DFT results

| Formula | Space group | Case | Method | Remark | 295 K Hall concentration (unsigned, from the mean Hall coefficient) [×10²² cm⁻³] | Hall mobility μH at 295 K per nanometer of mean free path [cm²/(V s)] |
|---|---|---|---|---|---|---|
| Hf3Te2 | No. 139 | r2SCAN structure | LAK + Boltzmann transport with a constant mean free path | the same calculation in r2SCAN missed its lab check; without dispersion, so weakly bound layers or chains may lie too far apart; so anisotropic that a polycrystal's value can lie far from the mean | 1.91 | 1.16 |
| LaPtIn | No. 189 | r2SCAN structure | PBEsol + Boltzmann transport with a constant mean free path | the same calculation in r2SCAN missed its lab check | 2.73 | 1.20 |
| fcc barium metal | - | r2SCAN structure | PBEsol + Boltzmann transport with a constant mean free path | the same calculation in r2SCAN missed its lab check; the lattice has imaginary phonons at 295 K in one or more functionals | 0.437 | 4.84 |
| Ca2Pd2Cd | No. 71 | r2SCAN structure, axes a < b < c | r2SCAN+SOC + Boltzmann transport with a constant mean free path | the same calculation in r2SCAN missed its lab check | 15.9 | 0.278 |
| Zr2Al4C5 | R-3m | r2SCAN structure | HSE06 + Boltzmann transport with a constant mean free path | the same calculation in r2SCAN missed its lab check; so anisotropic that a polycrystal's value can lie far from the mean | 0.608 | 2.02 |
| NiRhAs | No. 129 | r2SCAN structure | r2SCAN+SOC + Boltzmann transport with a constant mean free path | the same calculation in r2SCAN missed its lab check | 2.41 | 0.878 |
| TaPd | P4/nmm | r2SCAN structure | r2SCAN + Boltzmann transport with a constant mean free path | this method missed its lab check; so anisotropic that a polycrystal's value can lie far from the mean | 55.4 | 0.0933 |
| Hf5Sn4 | No. 193 | r2SCAN structure | HSE06 + Boltzmann transport with a constant mean free path | the same calculation in r2SCAN missed its lab check; so anisotropic that a polycrystal's value can lie far from the mean | 1.95 | 1.42 |
| Ba7Al4Ge9 | No. 42 | r2SCAN structure, axes c < a < b | LAK + Boltzmann transport with a constant mean free path | the same calculation in r2SCAN missed its lab check; so anisotropic that a polycrystal's value can lie far from the mean | 0.516 | 1.87 |
| LuPd2Si2 | No. 139 | r2SCAN structure | HSE06 + Boltzmann transport with a constant mean free path | the same calculation in r2SCAN missed its lab check | 10.6 | 0.528 |
| LuAuAl | No. 189 | r2SCAN structure | r2SCAN + Boltzmann transport with a constant mean free path | this method missed its lab check; so anisotropic that a polycrystal's value can lie far from the mean | 1.39 | 2.75 |
| HfCuSiAs | No. 129 | r2SCAN structure | HSE06 + Boltzmann transport with a constant mean free path | the same calculation in r2SCAN missed its lab check; so anisotropic that a polycrystal's value can lie far from the mean | 0.905 | 2.24 |